First-principles data

r2SCAN gives a neutral Y interstitial in Y5Rh2Pt in Fmmm (32-atom cell) a density of electronic states g(E) within roughly 0.4 eV on either side of the Fermi level of 0.756 states/eV per atom.